DFT results

[AM05] MgPb3S2Se2 (R-3m), (10-10) surface, 5.9 Å film: IP = 4.7 eV
[BEEF-vdW] W₃Zr₂HfN₆ (P3, trigonal): cell volume per atom = 12 Å³ per atom